Simulation summary

crystal	space group	case	observed	method	remark	result
TlAt	Cmcm	(010) surface	-	HSE06, as a correction to r2SCAN+rVV10	about 0.4 eV more on a face of like energy	HSE06 ionization potential 5.01 eV; electron affinity χ of the lowest-energy surface calculated with HSE06 3.09 eV
Nb₃VO₂₂S₄(001) surface	P1, No. 1	-	-	HSE06, with the vacuum from r2SCAN+rVV10	-	HSE06 ionization potential 10.52 eV; electron affinity χ of the lowest-energy surface calculated with HSE06 7.64 eV
Cu₃Li₅Cs₈Te₈(001) surface	P222, No. 16	-	-	HSE06, as a correction to r2SCAN+rVV10	-	HSE06 ionization potential 2.12 eV; electron affinity χ of the lowest-energy surface calculated with HSE06 -0.06 eV
calcium metavanadate(001) surface	I4/mmm, No. 139	-	-	HSE06, as a correction to r2SCAN+rVV10	-	HSE06 ionization potential 8.84 eV; electron affinity χ of the lowest-energy surface calculated with HSE06 6.79 eV
LiUO₂(AsO₄)·4H₂O(001) surface	P4/n, No. 85	-	-	HSE06, as a correction to r2SCAN+rVV10	-	HSE06 ionization potential 8.92 eV
CuRbTe(001) surface	P4/nmm, No. 129	-	-	HSE06, as a correction to r2SCAN+rVV10	-	HSE06 ionization potential 1.88 eV; electron affinity χ of the lowest-energy surface calculated with HSE06 0.33 eV
Zr₅Bi₂O₁₃(010) surface	P2₁/c, No. 14	-	-	HSE06, as a correction to r2SCAN	-	HSE06 ionization potential 6.11 eV; depth of the HSE06 conduction band minimum below the vacuum level 2.52 eV
Al₅Mg₂Ba₂LiN₈(01-1) surface	P-1, No. 2	-	-	HSE06, as a correction to r2SCAN	-	HSE06 ionization potential 2.98 eV; depth of the HSE06 conduction band minimum below the vacuum level -0.60 eV
zinc oxide(110) surface	F-43m, No. 216	-	ZnO (P63mc): ionisation energy 7.3 eV (n-type, depends on adsorbed gases); ZnO (wurtzite, P63mc): electron affinity 4.35 eV	HSE06, as a correction to r2SCAN+rVV10	-	HSE06 ionization potential 6.98 eV; depth of the HSE06 conduction band minimum below the vacuum level 4.56 eV
α-PbO2-type germanium dioxide(021) surface	Pbcn, No. 60	-	-	HSE06, as a correction to r2SCAN+rVV10	about 0.6 eV less on a face of like energy	HSE06 ionization potential 9.66 eV; electron affinity χ of the lowest-energy surface calculated with HSE06 5.58 eV
rocksalt sodium hydride(100) surface	-	against: Si	-	HSE06, as a correction to r2SCAN+rVV10	-	HSE06 ionization potential 4.99 eV; depth of the HSE06 conduction band minimum below the vacuum level 0.09 eV
zinc hexafluorostannate(100) surface	Fm-3m, No. 225	-	-	HSE06, as a correction to r2SCAN+rVV10	the crystal distorts in a learned potential	HSE06 ionization potential 11.66 eV; electron affinity χ of the lowest-energy surface calculated with HSE06 5.62 eV